Simulation summary

Within LDA, TiIr (space group Pm$\bar{3}$m) (at 12 gigapascals) is found to have an electronic DOS in a window of about ±0.2 eV centered on the Fermi energy of 1.675 states/eV per atom.
Within r2SCAN, TaMo2W3Al2 (space group C2) (-1% biaxial strain in the (001) plane) is found to have an electronic DOS in a window of about ±0.2 eV centered on the Fermi energy of 0.289 states/eV per atom, an energy difference ΔE with respect to the unstrained lattice of 5.705 meV per atom and a half-trace of the in-plane stress tensor (compression negative) of -5.683 GPa.
Within WC, Pd$_2$Si$_3$ (space group P6$_3$/mmc) (with the lattice vectors of Pd$_2$Ge$_3$) is found to have an electronic DOS in a window of about ±0.2 eV centered on the Fermi energy of 0.330 states/eV per atom.
WC-type MoP ([11$\bar{2}$0]–[0001] shear strain: +2.4%) was studied in PBEsol, where its electronic DOS in a window of about ±0.2 eV centered on the Fermi energy equals 0.386 states/eV per atom, its Fermi velocity averaged over the Fermi surface equals 6.261 10⁵ m/s, its energy difference ΔE with respect to the unstrained lattice equals 4.716 meV per atom and its shear stress equals 4.443 GPa.
Within HSE06, NpIr2Si2 (space group P4/nmm) (+1.5% uniaxial strain along [001]) (remark: not the ground state) is found to have an electronic DOS in a window of about ±0.2 eV centered on the Fermi energy of 0.509 states/eV per atom, a near-E$_F$ spin polarization of 15.47 %, a maximum atom-resolved spin moment of 3.635 μB, an energy difference ΔE with respect to the unstrained lattice of 2.521 meV per atom and a σ (uniaxial, tension positive) of 3.244 GPa.
Within r2SCAN+rVV10, L1₁-ordered PtCu (+1.6% equibiaxial strain in (10$\bar{1}$0)) is found to have an electronic DOS in a window of about ±0.2 eV centered on the Fermi energy of 0.394 states/eV per atom and a Fermi velocity averaged over the Fermi surface of 8.000 10⁵ m/s.
S (space group I4/mmm) was studied in r2SCAN+D3(BJ), where its electronic DOS in a window of about ±0.2 eV centered on the Fermi energy equals 0.309 states/eV per atom and its Fermi velocity averaged over the Fermi surface equals 9.292 10⁵ m/s.
Within PBEsol, Ti$_3$HfNb$_2$GeSi$_2$ (space group Amm2) is found to have an electronic DOS in a window of about ±0.2 eV centered on the Fermi energy of 0.427 states/eV per atom.
Mn$_2$CoMg (space group F$\bar{4}$3m) was studied in LDA (remark: not the ground state; doubtful), where its electronic DOS in a window of about ±0.2 eV centered on the Fermi energy equals 1.209 states/eV per atom, its Fermi velocity averaged over the Fermi surface equals 1.453 10⁵ m/s, its near-E$_F$ spin polarization equals 82.84 % and its maximum atom-resolved spin moment equals 2.019 μB.
Within r2SCAN, Ni$_3$AgIn$_4$ (space group Im$\bar{3}$m) ([001]–[110] shear strain: +0.75%) is found to have an electronic DOS in a window of about ±0.2 eV centered on the Fermi energy of 0.364 states/eV per atom, an energy difference ΔE with respect to the unstrained lattice of 0.134 meV per atom and a shear stress of 0.364 GPa.
Within revTPSS, Ni$_3$Au$_2$Zn$_3$ (space group P$\bar{4}$m2) is found to have an electronic DOS in a window of about ±0.2 eV centered on the Fermi energy of 0.369 states/eV per atom.
Ti$_2$ZrRuN$_4$ (space group P$\bar{6}$m2) (at 6 gigapascals) was studied in WC, where its electronic DOS in a window of about ±0.2 eV centered on the Fermi energy equals 0.658 states/eV per atom.